* rhombohedral Pt2NiAl3 in R3m: r2SCAN meta-GGA unit-cell parameter a 4.048 Å, c-axis length 20.86 Å, density 8.915 g/cm^3, average nearest-neighbor distance 2.500 Å, shortest Pt–X distance (X in the first shell) 2.481 Å, longest Pt–neighbour distance in the first coordination sphere 2.599 Å
* 1T-tin(IV) selenide in P-3m1, +4.5% shear strain between [11-20] and [1-100]: HSE06+D3 average nearest-neighbor distance 2.667 Å, shortest Sn–X distance (X in the first shell) 2.667 Å, longest Sn–neighbour distance in the first coordination sphere 2.732 Å
* Y5Ge in C2/m: DFT-LDA (remark: doubtful: it includes the strain energy of another functional's geometry) E_f -0.17 eV atom⁻¹
* monoclinic HfW2ZrSi4 in Pm: DFT (PBEsol) mean atomic volume 15.5 Å³/atom
* rhombohedral Ag2SiTeO6 in R3: DFT (PBEsol) (remark: without LO-TO splitting) ω_max(Γ) 693 cm-1
* CaMgAgAlS4 in I-4: r2SCAN meta-GGA average electronic part of the relative permittivity 4.367, static refractive index n(0) averaged over directions 2.090, birefringence Δn (ne − no) -0.085
* orthorhombic FrLiS in Cmcm: DFT (PBEsol) directional harmonic mean hole mass ⟨1/mh*⟩⁻¹ 1.191 mₑ, VRH shear modulus G 5.08 GPa, Hill-averaged Young's modulus 13.60 GPa, Poisson's ratio νH in the Hill approximation 0.337, vL (polycrystal) 2.233 km s⁻¹
* rhombohedral lithium aluminum disulfide (LiAlS2) in R-3m: HSE06 hybrid DFT (remark: doubtful) directional harmonic mean hole mass ⟨1/mh*⟩⁻¹ 0.728 mₑ
* tetragonal CsRbCa2As2 in P4mm: DFT (PBEsol) static refractive index n(0) averaged over directions 2.479
* orthorhombic CsCuS in Cmcm: AM05 (remark: doubtful) directional harmonic mean hole mass ⟨1/mh*⟩⁻¹ 1.160 mₑ
* gallium(III) nitride (GaN), +1.5% shear strain between [0001] and [1-100]: DFT (PBEsol) E_strained − E_unstrained 0.735 meV per atom, stress in shear 1.382 GPa
* tetragonal YZrAs in P4/nmm: r2SCAN meta-GGA resistivity ρ at 300 K 44.3 micro-ohm cm
* tetragonal La4Zn2O in I4/mmm: DFT (PBEsol) D(E) averaged from about 0.2 eV below to about 0.2 eV above EF 0.641 states/eV per atom, VRH shear modulus G 20.58 GPa, Hill-averaged Young's modulus 55.41 GPa, elastic modulus C11 110.3 GPa, elastic modulus C12 24.90 GPa, elastic modulus C13 42.79 GPa
* rhombohedral La2PdZnO6 in R-3: PBEsol+SOC computed direct gap Eg,dir 1.473 eV
* tetragonal AuAg2Zn in P4/mmm, on the lattice of AuCu2Zn: r2SCAN meta-GGA D(E) averaged from about 0.2 eV below to about 0.2 eV above EF 0.251 states/eV per atom, average Fermi velocity 11.77 10⁵ m/s
* orthorhombic Ag4Al3 in Immm: r2SCAN meta-GGA unit-cell parameter a 2.976 Å, length of lattice vector b 3.921 Å, c-axis length 19.62 Å, density 7.436 g/cm^3, average nearest-neighbor distance 2.751 Å, shortest Ag–X distance (X in the first shell) 2.717 Å
* Lu2Nb2S3O5 in P1: DD-RSH-CAM computed VBM–CBM gap 2.74 eV
* monoclinic RhAlBr6 in C2: r²SCAN+D3(BJ) E_f -1.13 eV atom⁻¹
* tetragonal SrFe2S4 in I4/m: MS-PBEl computed VBM–CBM gap 1.24 eV
* orthorhombic In3AlAsP3 in Pmm2: HISS mean atomic volume 24.5 Å³/atom
* Na2HfSeO6 in R-3: DFT (PBEsol) (remark: without LO-TO splitting) ω_max(Γ) 838 cm-1
* V2CN in P-6m2: DFT (PBEsol) D(E) averaged from about 0.2 eV below to about 0.2 eV above EF 0.546 states/eV per atom, average Fermi velocity 4.201 10⁵ m/s, VRH shear modulus G 107.4 GPa, Hill-averaged Young's modulus 284.9 GPa, Poisson's ratio νH in the Hill approximation 0.326, vL (polycrystal) 8.863 km s⁻¹
* tetragonal CuGeP2 in I-42d, +2% biaxial strain in the (001) plane: HSE12 (remark: without LO-TO splitting) ω_max(Γ) 370 cm-1
* hexagonal BaAg2Al3 in P6/mmm: HSE06 hybrid DFT E_f -0.25 eV atom⁻¹
* Ba2Cd6BiSb in Amm2, on the lattice of Ba2In6BiSb: PET-OMat-S (machine-learned potential) lowest zone-centre optic mode frequency (negative when imaginary) 17.55 cm-1
* trigonal VTi2SiC4 in P3m1, -1% uniaxial strain along [11-20]: DFT (PBEsol) lowest zone-centre optic mode frequency (negative when imaginary) 81.41 cm-1
* tetragonal MgTiGa2 in P4/mmm: DFT (PBEsol) D(E) averaged from about 0.2 eV below to about 0.2 eV above EF 0.371 states/eV per atom, average Fermi velocity 5.314 10⁵ m/s, VRH shear modulus G 66.56 GPa, Hill-averaged Young's modulus 161.2 GPa, elastic modulus C11 174.7 GPa, elastic modulus C12 36.37 GPa
* monoclinic Sr3VO4 in P2/c: HSE06 hybrid DFT average of the 6 shortest interatomic distances from the Sr site 2.520 Å
* rhombohedral CdAlSbSe in R3m: WC directional harmonic mean hole mass ⟨1/mh*⟩⁻¹ 0.139 mₑ
* trigonal ScAlN2 in P3m1: WC computed VBM–CBM gap 3.10 eV
* BeO2 in Pa-3: HSE06 hybrid DFT Poisson's ratio νH in the Hill approximation 0.195, vL (polycrystal) 11.26 km s⁻¹, transverse acoustic velocity vT in polycrystalline form 6.933 km s⁻¹, Debye temperature ΘD from the average sound velocity 1224 K
* trigonal Pd2Ga2Al in P-3m1: PET-OMat-S (machine-learned potential) incompressibility 108 GPa